We ran optB86b-vdW on r2SCAN geometries on the Fe(Pt) defect in PtAl2 (platinum dialuminide) in Fm-3m and found that its μ(Fe) is 0.68 μ_B.
When the Fe(C) defect in Ta2C (tantalum hemicarbide) in P-3m1 is calculated with RPBE on r2SCAN geometries, the μ(Fe) is 0 μ_B.
We ran PBEsol on r2SCAN geometries on vacancy-mediated migration of iron in W (tungsten) in Pm-3n (occupying the W lattice site, associated with a missing W atom) and found that its magnetic moment of Fe in the lowest-energy state is 1.34 μ_B.